formula & space group & system & theory & remark & ΔE$_{sub}$ [eV] \\
\hline
NaPd$_{3}$O$_{4}$ & No. 223 & Cd$_{\mathrm{Na}}$ defect, 1 in 4 & RPBE & doubtful: it includes the strain energy of another functional's geometry & 0.67 \\